Hf3Si3N8 in C2, neutral N vacancy defect (site 3 of 4), 28-atom supercell by BLYP => M_tot per cell 0.999 Bohr magnetons, largest single-site spin moment (m_max) 0.353 Bohr magnetons
Zn2CdMg3O6 in C222, neutral Zn vacancy defect, 48-atom supercell by TASK => M_tot per cell 1.999 Bohr magnetons, largest single-site spin moment (m_max) 0.415 Bohr magnetons
trirutile-type Bi2MgO6, N at the O position (site 1 of 2), substitution level 1/24 by DFT-PBEsol => M_tot per cell 0.956 Bohr magnetons, largest single-site spin moment (m_max) 0.790 Bohr magnetons
Mg2TeCl2 in R-3m, Sb at the Te position, substitution level 1/7 by r²SCAN+D3(BJ) (remark: doubtful: the moment doesn't fit the electron count, so bands are partly filled on this k-mesh) => M_tot per cell 0.556 Bohr magnetons, largest single-site spin moment (m_max) 0.139 Bohr magnetons
scheelite-type LuVO4 in I41/a, Pt substituting for V, 1 in 4 by r²SCAN-L => M_tot per cell 1 Bohr magnetons, largest single-site spin moment (m_max) 0.343 Bohr magnetons
Eu2O2S in P-3m1, neutral Cu interstitial, 30-atom cell by DFT-HSE06 => M_tot per cell 73 Bohr magnetons, largest single-site spin moment (m_max) 6.056 Bohr magnetons
UCs2S4 in I4/mmm, Nb at the U position, substitution level 1/5 by DFT-PBEsol (remark: doubtful) => M_tot per cell 0.466 Bohr magnetons, largest single-site spin moment (m_max) 0.032 Bohr magnetons
Ba2H3Br in P-3m1, O substituting for H (12-fold site), 3.7% O by DFT-r2SCAN (remark: doubtful) => M_tot per cell 0.500 Bohr magnetons, largest single-site spin moment (m_max) 0.058 Bohr magnetons